Calculated properties

When the third saddle point on the path by which water, aided by NH₃, cleaves the Si–N bond of the silicon nitride model compound Si(NH₂)₃-NH₂ in aqueous solution (3 further explicit waters, etchant at 1 mol/L, associative path; at this point: Si-N breaks) is calculated with B3LYP-D4/C-PCM, the Si–N distance to the leaving group is 2.476 Å and the magnitude of the imaginary wavenumber is 146 1/cm.
When the second intermediate in the aqueous cleavage of the Si-N bond of Si(CH3)(NH2)2-NHSiH3 (a cluster model of SiCN) by F⁻ (3 further explicit waters, etchant at 1 mol/L, associative path; at this point: adduct) is calculated with B3LYP-D4/C-PCM, the Si–N distance to the leaving group is 2.139 Å, the new Si–F bond length is 1.732 Å and the angle between the newly formed bond and the leaving-group bond is 175 degrees.
When the second transition state for Si-N bond cleavage in the silicon nitride cluster model Si(NH₂)₃-N(SiH₃)₂ by H₃PO₄ in water (3 further explicit waters, etchant at 1 mol/L, associative path; at this point: 2 H transfers) is calculated with B3LYP-D4/C-PCM, the Si–N distance to the leaving group is 1.761 Å and the magnitude of the imaginary wavenumber is 615 1/cm.
We ran ωB97X-D3(BJ) on the gas-phase reaction Hf(N(CH3)2)4 + cyclo[NHSiH2NHSiH2] → Hf(NHSiH2NHSiH2N(CH3)2)(N(CH3)2)3 (second reactant: a molecular model of a silazane ring of two Si; surface modeled: silicon nitride) (remark: a structure keeps a stray imaginary mode) and found that its Si–N bond length (reacting bond, second reactant) is 1.73 Å, its second-reactant Mayer bond order for the Si–N bond that undergoes reaction is 1.05 and its Hirshfeld atomic charge of Si at the reaction center in reactant 2 is 0.42 e.
We ran B3LYP-D4/C-PCM on the intermediate in the aqueous cleavage of the Si-N bond of Si(OH)3-NH2 (a cluster model of silicon nitride) by water (helped by F⁻) (3 further explicit waters, etchant at 1 mol/L, associative path; at this point: adduct) and found that its Si–N distance to the leaving group is 1.957 Å.
When the sixth transition state in the aqueous cleavage of the Si-N bond of Si(NH2)2F-N(SiH3)2 (a cluster model of silicon nitride) by water (3 further explicit waters, in pure water, associative path; at this point: H transfer) is calculated with B3LYP-D4/C-PCM, the Si–N distance to the leaving group is 2.032 Å and the magnitude of the imaginary wavenumber is 1008 1/cm.
We ran B3LYP-D4/C-PCM on IM2 along the aqueous-phase pathway for Si–N bond breaking by the OH⁻ anion in the Si(NH₂)₂(OH)-NH₂ cluster model of silicon nitride (3 further explicit waters, etchant at 1 mol/L, associative path; at this point: adduct) and found that its Si–N distance to the leaving group is 2.125 Å.
We ran B3LYP-D4/C-PCM on the intermediate in the aqueous cleavage of the Si-N bond of Si(OH)3-NHSiF3 (a cluster model of silicon nitride) by F⁻ (3 further explicit waters, etchant at 1 mol/L, associative path; at this point: adduct) and found that its Si–N distance to the leaving group is 1.755 Å, its new Si–F bond length is 1.798 Å and its angle between the newly formed bond and the leaving-group bond is 85 degrees.
When the second transition state in the aqueous cleavage of the Si-N bond of Si(NH2)3-NHSi(CH3)3 (a cluster model of SiCN) by water (3 further explicit waters, in pure water, associative path; at this point: H transfer) is calculated with B3LYP-D4/C-PCM, the Si–N distance to the leaving group is 1.833 Å and the magnitude of the imaginary wavenumber is 789 1/cm.
When the second transition state in the aqueous cleavage of the Si-N bond of Si(NH2)3-N(CH3)2 (a cluster model of SiCN) by acid hydrolysis with H3O⁺ (3 further explicit waters, etchant at 1 mol/L, associative path; at this point: 3 H transfers) is calculated with B3LYP-D4/C-PCM, the Si–N distance to the leaving group is 2.124 Å and the magnitude of the imaginary wavenumber is 292 1/cm.
When the first transition state in the aqueous cleavage of the Si-N bond of Si(NHSiH3)2F-NHSiH3 (a cluster model of silicon nitride) by water (3 further explicit waters, in pure water, associative path; at this point: Si-O forms) is calculated with B3LYP-D4/C-PCM, the Si–N distance to the leaving group is 1.708 Å, the magnitude of the imaginary wavenumber is 38 1/cm, the incipient Si–O bond length is 2.677 Å and the angle θ between the incipient bond and the bond to the leaving group (LG) is 81 degrees.
When the third transition state in the aqueous cleavage of the Si-N bond of Si(NHSiH3)2F-NHSiH3 (a cluster model of silicon nitride) by HF with HCl (3 further explicit waters, etchant at 1 mol/L, its parts already together, associative path; at this point: Si-O forms) is calculated with B3LYP-D4/C-PCM, the Si–N distance to the leaving group is 1.879 Å, the magnitude of the imaginary wavenumber is 90 1/cm, the incipient Si–O bond length is 2.913 Å and the angle θ between the incipient bond and the bond to the leaving group (LG) is 75 degrees.
When the fifth transition state in the aqueous cleavage of the Si-N bond of Si(OSiH3)(NH2)2-NHSiH3 (a cluster model of silicon oxynitride) by acid hydrolysis with H3O⁺ (3 further explicit waters, etchant at 1 mol/L, associative path; at this point: 3 H transfers) is calculated with B3LYP-D4/C-PCM, the Si–N distance to the leaving group is 1.852 Å and the magnitude of the imaginary wavenumber is 724 1/cm.
We ran B3LYP-D4/C-PCM on the second transition state in the aqueous cleavage of the Si-N bond of Si(OSiH3)2(NH2)-NHSiH3 (a cluster model of silicon oxynitride) by water (helped by H3PO4) (3 further explicit waters, etchant at 1 mol/L, associative path; at this point: H transfer) and found that its Si–N distance to the leaving group is 1.803 Å and its magnitude of the imaginary wavenumber is 967 1/cm.
When the intermediate in the aqueous cleavage of the Si-N bond of Si(OH)3-N(SiH3)2 (a cluster model of silicon nitride) by OH⁻ (3 further explicit waters, etchant at 1 mol/L, associative path; at this point: adduct) is calculated with B3LYP-D4/C-PCM, the Si–N distance to the leaving group is 1.773 Å.
We ran B3LYP-D4/C-PCM on the first transition state in the aqueous cleavage of the Si-N bond of Si(OH)3-NHBH2 (a cluster model of SiBN) by acid hydrolysis with H3O⁺ (3 further explicit waters, etchant at 1 mol/L, associative path; at this point: Si-O forms) and found that its Si–N distance to the leaving group is 1.853 Å, its magnitude of the imaginary wavenumber is 98 1/cm, its incipient Si–O bond length is 2.896 Å and its angle θ between the incipient bond and the bond to the leaving group (LG) is 170 degrees.
When the first intermediate in the aqueous cleavage of the Si-N bond of SiH(NH2)2-NHSiH3 (a cluster model of hydrogen-rich nitride or polysilazane) by HF with H3O⁺ (3 further explicit waters, etchant at 1 mol/L, its parts already together, associative path; at this point: adduct) is calculated with B3LYP-D4/C-PCM, the Si–N distance to the leaving group is 1.718 Å, the new Si–F bond length is 1.711 Å and the angle between the newly formed bond and the leaving-group bond is 92 degrees.
When the eighth transition state in the aqueous cleavage of the Si-N bond of Si(NH2)F2-NHSiH3 (a cluster model of silicon nitride) by water (helped by H3PO4) (3 further explicit waters, etchant at 1 mol/L, associative path; at this point: Si-N breaks) is calculated with B3LYP-D4/C-PCM, the Si–N distance to the leaving group is 3.287 Å and the magnitude of the imaginary wavenumber is 69 1/cm.
We ran B3LYP-D4/C-PCM on the intermediate in the aqueous cleavage of the Si-N bond of Si(OH)3-N(SiH3)2 (a cluster model of silicon nitride) by NH2O⁻ (3 further explicit waters, etchant at 1 mol/L, associative path; at this point: adduct) and found that its Si–N distance to the leaving group is 1.760 Å.
We ran B3LYP-D4/C-PCM on the fifth transition state in the aqueous cleavage of the Si-N bond of Si(OSiH3)2(NH2)-NHSiH3 (a cluster model of silicon oxynitride) by HF2⁻ (3 further explicit waters, etchant at 1 mol/L, associative path; at this point: Si-N breaks) and found that its Si–N distance to the leaving group is 2.718 Å and its magnitude of the imaginary wavenumber is 71 1/cm.
We ran ωB97X-D3(BJ) on the transition state of the gas-phase reaction Si(CH3)3(NHSi(CH3)3) + cyclo[OSiH2OSiH2OSiH2] → Si(CH3)3(NHSiH2OSiH2OSiH2OSi(CH3)3) (singlet path; second reactant: a molecular model of a siloxane ring of three Si; surface modeled: silica) and found that its Si-N distance (breaking bond) is 2.00 Å, its Mayer bond order of the breaking Si–N bond is 0.63, its Si-O distance (breaking bond) is 2.35 Å, its Mayer bond order of the breaking Si–O bond is 0.23, its d(Si–O) of the forming bond is 1.85 Å and its Mayer bond order of the forming Si-O bond is 0.64.
When the second intermediate in the aqueous cleavage of the Si-N bond of Si(NH2)3-NHSiH3 (a cluster model of silicon nitride) by water (helped by acetic acid) (3 further explicit waters, etchant at 1 mol/L, associative path; at this point: adduct) is calculated with B3LYP-D4/C-PCM, the Si–N distance to the leaving group is 1.764 Å, the new Si–O bond length is 1.762 Å and the angle between the newly formed bond and the leaving-group bond is 91 degrees.
We ran B3LYP-D4/C-PCM on the first TS of Si-N bond scission by HF in aqueous solution (Si(OH)₃-NH₂ cluster model of silicon nitride) (3 further explicit waters, etchant at 1 mol/L, associative path; at this point: Si-F forms) and found that its Si–N distance to the leaving group is 1.861 Å, its magnitude of the imaginary wavenumber is 92 1/cm, its incipient Si–F bond length is 2.470 Å and its angle θ between the incipient bond and the bond to the leaving group (LG) is 180 degrees.
When the third intermediate in the aqueous cleavage of the Si-N bond of Si(NH2)2F-NH2 (a cluster model of silicon nitride) by acid hydrolysis with H3O⁺ (3 further explicit waters, etchant at 1 mol/L, associative path; at this point: adduct) is calculated with B3LYP-D4/C-PCM, the Si–N distance to the leaving group is 1.993 Å, the new Si–O bond length is 1.712 Å and the angle between the newly formed bond and the leaving-group bond is 85 degrees.